Cu2HgO3 in R-3m by SevenNet-0 (machine-learned potential) (remark: without LO-TO splitting) => highest optical phonon frequency at Γ 545 cm^-1
AlBr2I in P-1 by r2SCAN+D3(BJ) (remark: without LO-TO splitting) => highest optical phonon frequency at Γ 454 cm^-1
SrGaScS4 in P4/nbm by PBEsol (remark: without LO-TO splitting) => highest optical phonon frequency at Γ 416 cm^-1
InBiO4 in Cmmm, -0.75% biaxial strain in the (001) plane by PBEsol (remark: without LO-TO splitting) => highest optical phonon frequency at Γ 664 cm^-1